Computed values

orthorhombic ordered Zr$_{0.5}$Ti$_{0.5}$Si$_{2}$ in F222, No. 22
functional: optB88-vdW
remark: doubtful: it includes the strain energy of another functional's geometry
formation energy: -0.42 eV/atom

orthorhombic SnZrSrBaO$_{6}$ in Pmmm, No. 47
functional: MACE-MPA-0 (machine-learned potential)
formation energy: -2.85 eV/atom

arsenopyrite-type CoSb$_{2}$
functional: PBE
remark: doubtful: it includes the strain energy of another functional's geometry
formation energy: -0.16 eV/atom
experiment: formation enthalpy -54 kJ/mol (298 K)

tetragonal AgTlI$_{2}$ in P4/mmm, No. 123
functional: PBEsol
formation energy: -0.34 eV/atom